Computed values

| crystal | space group | theory | result |
|---|---|---|---|
| Y2GeO4(CO3) | P-1 | r2SCAN | per-atom electron population of the occupied Y(4d) states 1.1; normalized first moment of the occupied Y 4d projected density of states about the VBM -3.30 eV; per-atom electron population of the occupied Ge(4s) states 0.5; normalized first moment of the occupied Ge 4s projected density of states about the VBM -6.96 eV; per-atom electron population of the occupied Ge(4p) states 1.0; normalized first moment of the occupied Ge 4p projected density of states about the VBM -4.17 eV |
| CdPuF₅ | C2/c, #15 | r2SCAN+U | per-atom electron population of the occupied Cd(4d) states 9.9; normalized first moment of the occupied Cd 4d projected density of states about the VBM -8.05 eV; per-atom electron population of the occupied Pu(6d) states 0.9; normalized first moment of the occupied Pu 6d projected density of states about the VBM -5.61 eV; per-atom electron population of the occupied Pu(5f) states 5.2; normalized first moment of the occupied Pu 5f projected density of states about the VBM -0.41 eV |
| Sn3Te2S | Immm | r2SCAN+rVV10 | per-atom electron population of the occupied Sn(5s) states 1.9; Sn 5s-band center vs. EF (occupied states) -6.55 eV; per-atom electron population of the occupied Sn(5p) states 1.9; per-atom electron population of the occupied Te(5s) states 1.8; Te 5s-band center vs. EF (occupied states) -11.82 eV; per-atom electron population of the occupied Te(5p) states 4.3 |
| UO2(OH)2 | Cmce | r2SCAN+rVV10 | per-atom electron population of the occupied U(6d) states 1.7; normalized first moment of the occupied U 6d projected density of states about the VBM -3.38 eV; per-atom electron population of the occupied U(5f) states 2.6; normalized first moment of the occupied U 5f projected density of states about the VBM -1.87 eV; per-atom electron population of the occupied O(2p) states 4.6; normalized first moment of the occupied O 2p projected density of states about the VBM -2.73 eV |
| ScTiIrO₆ | P3̄1c, #163 | r2SCAN | per-atom electron population of the occupied O(2p) states 4.9; normalized first moment of the occupied O 2p projected density of states about the VBM -3.97 eV |
| MgRh6Zn5 | Immm | r2SCAN | per-atom electron population of the occupied Rh(4d) states 8.7; Rh 4d-band center vs. EF (occupied states) -1.88 eV; per-atom electron population of the occupied Zn(3d) states 10; Zn 3d-band center vs. EF (occupied states) -6.66 eV |
| Sr₂MgAg | P4/mmm, #123 | r2SCAN | per-atom electron population of the occupied Ag(4d) states 9.9; Ag 4d-band center vs. EF (occupied states) -4.79 eV |
| CmFeC₂ | Amm2, #38 | r2SCAN | per-atom electron population of the occupied C(2p) states 3.2; C 2p-band center vs. EF (occupied states) -5.02 eV |
| Pd₅InSe₂ | I4/mmm, #139 | r2SCAN+rVV10 | per-atom electron population of the occupied Se(4p) states 4.2; Se 4p-band center vs. EF (occupied states) -3.75 eV |
| Zr₅Zn₃ | P4/mmm, #123 | r2SCAN | per-atom electron population of the occupied Zr(4d) states 3.3; Zr 4d-band center vs. EF (occupied states) -1.57 eV; per-atom electron population of the occupied Zn(3d) states 9.9; Zn 3d-band center vs. EF (occupied states) -7.32 eV |
| K₂AuAs | Cmcm, #63 | r2SCAN+rVV10 | per-atom electron population of the occupied As(4p) states 4.4; normalized first moment of the occupied As 4p projected density of states about the VBM -1.60 eV |
| Rb₃KTl₂F₆ | C2/m, #12 | r2SCAN | per-atom electron population of the occupied Rb(4p) states 5.9; normalized first moment of the occupied Rb 4p projected density of states about the VBM -8.82 eV; per-atom electron population of the occupied K(3p) states 6.0; normalized first moment of the occupied K 3p projected density of states about the VBM -11.34 eV; per-atom electron population of the occupied Tl(6s) states 1.8; normalized first moment of the occupied Tl 6s projected density of states about the VBM -2.64 eV |